Calculated properties

Calculations on Ge3 S1 Se2 Sn1 Te1 (Pm) with DFT-HSE06 (remark: doubtful: it includes the strain energy of another functional's geometry) yield a mixing enthalpy with respect to Pm SnGe$_3$STe$_3$ and Pm SnGe$_3$SSe$_3$ of -2.543 meV atom⁻¹.

With AM05, we obtain for SnGe$_3$STe$_2$Se (P1) (remark: doubtful: the cell and its end members may not have kept one structure) a mixing enthalpy with respect to Pm SnGe$_3$STe$_3$ and Pm SnGe$_3$SSe$_3$ of -3.170 meV atom⁻¹.